Calculated properties

r²SCAN+rVV10 gives amorphous In0.5Sn0.27Ga0.14Al0.09O1.64 (remark: a learned potential made the glass; this method failed its lab check; its conductivities tend to be low) a thermal conductivity at 600 K from Allen-Feldman theory of 0.884 W/mK. r²SCAN+rVV10 predicts that amorphous Hf57Al43 oxynitride with 50% N (remark: a learned potential made the glass; this method failed its lab check; its conductivities tend to be low) has a thermal conductivity at 100 K from Allen-Feldman theory of 0.344 W/mK, a thermal conductivity at 150 K from Allen-Feldman theory of 0.489 W/mK, a thermal conductivity at 200 K from Allen-Feldman theory of 0.608 W/mK, a thermal conductivity at 250 K from Allen-Feldman theory of 0.702 W/mK, a thermal conductivity at 400 K from Allen-Feldman theory of 0.863 W/mK and a thermal conductivity at 500 K from Allen-Feldman theory of 0.916 W/mK. r²SCAN+rVV10 predicts that TaAlZrHfOx glass (Ta:Al:Zr:Hf = 43:23:18:16) (remark: a learned potential made the glass; this method failed its lab check; its conductivities tend to be low) has a thermal conductivity at 600 K from Allen-Feldman theory of 0.903 W/mK. r²SCAN+rVV10 gives amorphous Te0.61Ge0.39 (remark: a learned potential made the glass; this method failed its lab check; its conductivities tend to be low) a thermal conductivity at 100 K from Allen-Feldman theory of 0.146 W/mK, a thermal conductivity at 150 K from Allen-Feldman theory of 0.151 W/mK, a thermal conductivity at 200 K from Allen-Feldman theory of 0.153 W/mK, a thermal conductivity at 250 K from Allen-Feldman theory of 0.154 W/mK, a thermal conductivity at 400 K from Allen-Feldman theory of 0.156 W/mK and a thermal conductivity at 500 K from Allen-Feldman theory of 0.156 W/mK. r²SCAN+rVV10 gives amorphous Ge50S27Te23 (remark: a learned potential made the glass; this method failed its lab check; its conductivities tend to be low) a thermal conductivity at 100 K from Allen-Feldman theory of 0.172 W/mK, a thermal conductivity at 150 K from Allen-Feldman theory of 0.184 W/mK, a thermal conductivity at 200 K from Allen-Feldman theory of 0.189 W/mK, a thermal conductivity at 250 K from Allen-Feldman theory of 0.192 W/mK, a thermal conductivity at 400 K from Allen-Feldman theory of 0.195 W/mK and a thermal conductivity at 500 K from Allen-Feldman theory of 0.196 W/mK. r²SCAN+rVV10 predicts that amorphous Si0.95P0.05O2.02 (remark: a learned potential made the glass; this method failed its lab check; its conductivities tend to be low) has a thermal conductivity at 600 K from Allen-Feldman theory of 1.09 W/mK. r²SCAN+rVV10 gives amorphous Al0.32Ge0.07Te0.61O1.84 (remark: a learned potential made the glass; this method failed its lab check; its conductivities tend to be low) a thermal conductivity at 100 K from Allen-Feldman theory of 0.310 W/mK, a thermal conductivity at 150 K from Allen-Feldman theory of 0.402 W/mK, a thermal conductivity at 200 K from Allen-Feldman theory of 0.465 W/mK, a thermal conductivity at 250 K from Allen-Feldman theory of 0.510 W/mK, a thermal conductivity at 400 K from Allen-Feldman theory of 0.586 W/mK and a thermal conductivity at 500 K from Allen-Feldman theory of 0.611 W/mK. r²SCAN+rVV10 predicts that amorphous Al0.86Ti0.14O1.57 (remark: a learned potential made the glass; this method failed its lab check; its conductivities tend to be low) has a thermal conductivity at 100 K from Allen-Feldman theory of 0.563 W/mK, a thermal conductivity at 150 K from Allen-Feldman theory of 0.906 W/mK, a thermal conductivity at 200 K from Allen-Feldman theory of 1.17 W/mK, a thermal conductivity at 250 K from Allen-Feldman theory of 1.37 W/mK, a thermal conductivity at 400 K from Allen-Feldman theory of 1.71 W/mK and a thermal conductivity at 500 K from Allen-Feldman theory of 1.81 W/mK. r²SCAN+rVV10 gives amorphous Ta0.65Hf0.35O2.33 (remark: a learned potential made the glass; this method failed its lab check; its conductivities tend to be low) a thermal conductivity at 100 K from Allen-Feldman theory of 0.357 W/mK, a thermal conductivity at 150 K from Allen-Feldman theory of 0.480 W/mK, a thermal conductivity at 200 K from Allen-Feldman theory of 0.571 W/mK, a thermal conductivity at 250 K from Allen-Feldman theory of 0.639 W/mK, a thermal conductivity at 400 K from Allen-Feldman theory of 0.757 W/mK and a thermal conductivity at 500 K from Allen-Feldman theory of 0.796 W/mK. r²SCAN+rVV10 predicts that amorphous In80Ga20 oxide (remark: a learned potential made the glass; this method failed its lab check; its conductivities tend to be low) has a thermal conductivity at 100 K from Allen-Feldman theory of 0.450 W/mK, a thermal conductivity at 150 K from Allen-Feldman theory of 0.588 W/mK, a thermal conductivity at 200 K from Allen-Feldman theory of 0.683 W/mK, a thermal conductivity at 250 K from Allen-Feldman theory of 0.747 W/mK, a thermal conductivity at 400 K from Allen-Feldman theory of 0.844 W/mK and a thermal conductivity at 500 K from Allen-Feldman theory of 0.873 W/mK. r²SCAN+rVV10 predicts that amorphous B60N40 at 2.316 g/cm³ (remark: a learned potential made the glass; this method failed its lab check; its conductivities tend to be low) has a thermal conductivity at 600 K from Allen-Feldman theory of 2.20 W/mK. r²SCAN+rVV10 predicts that amorphous Ti51Ba49 oxide (remark: a learned potential made the glass; this method failed its lab check; its conductivities tend to be low) has a thermal conductivity at 100 K from Allen-Feldman theory of 0.323 W/mK, a thermal conductivity at 150 K from Allen-Feldman theory of 0.409 W/mK, a thermal conductivity at 200 K from Allen-Feldman theory of 0.469 W/mK, a thermal conductivity at 250 K from Allen-Feldman theory of 0.512 W/mK, a thermal conductivity at 400 K from Allen-Feldman theory of 0.584 W/mK and a thermal conductivity at 500 K from Allen-Feldman theory of 0.607 W/mK.